Y2CS [R-3m] / r2SCAN / electron effective mass 0.19 m₀
MgHgTe2 [R3m] / r2SCAN, without spin-orbit coupling, over all directions / electron effective mass 0.08 m₀